transition-state theory on HSE06-D3(BJ)//r2SCAN+rVV10 with a ωB97M-V cluster correction predicts that the reaction O-InEt2* + H2O → O-InEt(OH)* + C2H6 (co-reactant's ligand exchange; following O-H* + InEt3 → O-InEt2* + C2H6; the grafted In is bonded to one O and one OH of the surface) on (101) face of α-cristobalite (SiO2) bearing 4.9 single silanols (≡Si–OH) per square nanometre (1.63 nm² supercell) (remark: r2SCAN+rVV10 missed its lab check on barriers) has a log10 k for the surface reaction of the adsorbed reactant (k in s⁻¹, 300 °C) of 1.8 and a log10 k for the surface reaction of the adsorbed reactant (k in s⁻¹, 400 °C) of 3.3.